Calculations on perovskite SrZrO3:Sc,Ta (1 Sc_Zr + 1 Ta_Zr per 8 f.u.) (most stable ordering identified (P-1), optimized at zero stress) with DFT-LDA (remark: not checked against measurements) yield a calculated energy band gap of 3.29 eV.
Calculations on polar o-HfO2 with 6.25% of the cations replaced by Lu and 1.56% of the O sites left vacant as compensation ((111) epitaxial film, +2% biaxial strain, alloy modeled by one Hf30Lu2O63 SQS) with HSE06 on r2SCAN+rVV10 geometries (remark: not checked against measurements) yield a calculated energy band gap (counting any defect levels) of 5.05 eV.